Computed values

Task: estimate the DFT (r2SCAN) result for RbInTe2 in I4/mcm.
Answer: ρ 5.06 g cm⁻³, ΔE vs. competing phases -65 meV/atom and cohesive energy per atom 2.83 eV atom⁻¹

Task: estimate the DFT (r2SCAN) result for monoclinic Zr12Si3O32PCl in #5 (non-spin-polarized).
Answer: ρ 5.45 g cm⁻³ and cohesive energy per atom 6.96 eV atom⁻¹

Task: estimate the DFT (r2SCAN) result for cubic InTi3B in #221.
Answer: ρ 5.54 g cm⁻³, ΔE vs. competing phases 21 meV/atom, cohesive energy per atom 5.00 eV atom⁻¹ and D(EF) 0.29 per eV per atom

Task: estimate the DFT (r2SCAN) result for rhombohedral YRbS2 in #166.
Answer: ρ 3.61 g cm⁻³, ΔE vs. competing phases -200 meV/atom and cohesive energy per atom 4.85 eV atom⁻¹